r²SCAN gives HfV2 [#98] an elastic stiffness constant C11 of 151 GPa, an elastic stiffness constant C12 of 80.9 GPa, an elastic stiffness constant C13 of 106 GPa, an elastic stiffness constant C33 of 195 GPa, an elastic stiffness constant C44 of 28.9 GPa and an elastic stiffness constant C66 of 54.2 GPa. r2SCAN+rVV10 gives PtPS4 [#2] a ρ × λ (worst axis) of 128 ×10⁻¹⁶ Ω m².